Computed values

At the PBE level, cubic zinc cadmium indium oxide ZnCdIn<sub>4</sub>O<sub>8</sub> (F-43m) shows an energy of mixing from CdIn2O4 and ZnIn2O4 in the Fd-3m structure of 9.164 meV/atom.